Simulation summary

crystal  symmetry  system  method  result
Mo₃IrCuAl₃  P3m1  -  r2SCAN  density of states within about 0.2 eV of the Fermi energy 0.468 states/eV per atom
Ta₃W₄Ag  Pm  -  PBE  formation energy from the elements 0.2 eV per atom
PdNi₃Si₄  Pm  -1% uniaxial strain along [001]  PBE  density of states within about 0.2 eV of the Fermi energy 0.278 states/eV per atom
Ba₂ZrSnO₆  P4/mmm  +2.4% biaxial strain in the (001) plane  PBEsol  atomic volume 15 A^3/atom